{"formula": "HfZrO4", "sg": "Pc", "case": "F on O's site next to F on O's site, polar orthorhombic phase, Hf and Zr in alternate (001) planes, charge +1, spin 1/2, on the O site with 1 Hf and 2 Zr at a mean 2.11 Å and the O site with 2 Hf and 1 Zr at a mean 2.11 Å, about C1 symmetry, nucleus: Zr with 7 O at 2.03 to 2.30 Å, 3.47 Å from the atom with the most spin", "xc": "HSE06 hybrid DFT", "remark": "hardly checked against measurements for such a metal; this charge is never the stable one; the orbital term is left out, and may be large; the isotropic part lacks core polarization", "anisotropic component (A∥ − A_iso)/2 of the ⁹¹Zr hyperfine tensor [MHz]": 0.63}
{"formula": "alpha-quartz SiO₂", "sg": "P3₂21", "case": "Zr–Zr complex (Zr_Si–Zr_Si), charge -1, spin 1/2, about C1 symmetry, nucleus: Zr with 4 O at 1.97 to 1.99 Å, part of the defect and with the most spin", "xc": "HSE06 hybrid DFT", "remark": "hardly checked against measurements for such a metal; a lower, rearranged state exists; the orbital term is left out, and may be large; the isotropic part lacks core polarization", "anisotropic component (A∥ − A_iso)/2 of the ⁹¹Zr hyperfine tensor [MHz]": -13.0}
{"formula": "monoclinic ZrO₂", "sg": "P2₁/c", "case": "Ge–Ta complex (Ge_Zr–Ta_Zr), charge 0, spin 1/2, about C1 symmetry, nucleus: Zr with 7 O at 2.05 to 2.28 Å, 3.65 Å from the atom with the most spin", "xc": "r2SCAN on HSE06 geometries", "remark": "hardly checked against measurements for such a metal; this charge is never the stable one; the isotropic part lacks core polarization; in a test radical the isotropic part was over 25% off the all-electron value", "anisotropic component (A∥ − A_iso)/2 of the ⁹¹Zr hyperfine tensor [MHz]": -1.38}
{"formula": "C-type Y₂O₃", "case": "Zr–Zr complex (Zr_Y–Zr_Y), charge -1, spin 1/2, on the Y site with 6 O at a mean 2.28 Å and the Y site with 6 O at a mean 2.28 Å, about C1 symmetry, nucleus: Zr with 6 O at 2.10 to 2.81 Å, part of the defect, 3.49 Å from the atom with the most spin", "xc": "r2SCAN on HSE06 geometries", "remark": "hardly checked against measurements for such a metal; the orbital term is left out, and may be large; the isotropic part lacks core polarization; in a test radical the isotropic part was over 25% off the all-electron value", "anisotropic component (A∥ − A_iso)/2 of the ⁹¹Zr hyperfine tensor [MHz]": 0.40}
{"formula": "zircon (ZrSiO₄)", "case": "F–vacancy complex (F_O–V_O), charge 0, spin 1/2, about Cs symmetry, nucleus: Zr with 7 O at 2.10 to 2.29 Å, 3.01 Å from the atom with the most spin", "xc": "r2SCAN on HSE06 geometries", "remark": "hardly checked against measurements for such a metal; this charge is never the stable one; the orbital term is left out, and may be large; the isotropic part lacks core polarization; in a test radical the isotropic part was over 25% off the all-electron value", "anisotropic component (A∥ − A_iso)/2 of the ⁹¹Zr hyperfine tensor [MHz]": -2.94}
{"formula": "α-Al₂O₃", "case": "Ga–Zr complex (Ga_Al–Zr_Al), charge 0, spin 1/2, about C1 symmetry, nucleus: Zr with 6 O at 2.00 to 2.19 Å, part of the defect and with the most spin", "xc": "DD-PBE0 on HSE06 geometries", "remark": "hardly checked against measurements for such a metal; this charge is never the stable one; the orbital term is left out, and may be large; the isotropic part lacks core polarization", "anisotropic component (A∥ − A_iso)/2 of the ⁹¹Zr hyperfine tensor [MHz]": 27.4}
{"formula": "wurtzite AlN", "sg": "P63mc", "case": "Zr on Al's site next to a vacancy of N, charge -1, spin 1/2, about Cs symmetry, nucleus: Zr with 4 N at 2.12 to 2.86 Å, part of the defect and with the most spin", "xc": "PBEsol on HSE06 geometries", "remark": "hardly checked against measurements for such a metal; the orbital term is left out, and may be large; the isotropic part lacks core polarization", "anisotropic component (A∥ − A_iso)/2 of the ⁹¹Zr hyperfine tensor [MHz]": -29.5}
{"formula": "monoclinic Ga₂O₃", "case": "Zn–Zr complex (Zn_Ga–Zr_Ga), charge +1, spin 1/2, on the Ga site with 4 O at a mean 1.84 Å and the Ga site with 6 O at a mean 2.00 Å, about C1 symmetry, nucleus: Zr with 6 O at 1.97 to 2.21 Å, part of the defect, 4.67 Å from the atom with the most spin", "xc": "HSE06 hybrid DFT", "remark": "the isotropic part lacks core polarization", "anisotropic component (A∥ − A_iso)/2 of the ⁹¹Zr hyperfine tensor [MHz]": -0.11}